crystal, case, method, remark, solution energy (taking up rock-salt MgO and giving off monoclinic HfO2) [eV per Mg], absolute change on doping in the vacuum-level difference between the two faces [eV]
free-standing (101) slab of tetragonal (P42/nmc) HfO₂ with 6 cation layers, "indexed on a 3.6 × 3.6 × 5.2 Å cell, bare, doped with 1 Mg for Hf and 1 O vacancy per 45 Å² cell, dopants in the middle layers", LDA on r²SCAN+rVV10 geometries, not checked against measurements; includes the doped film's leaving its phase, 0.336, 0.13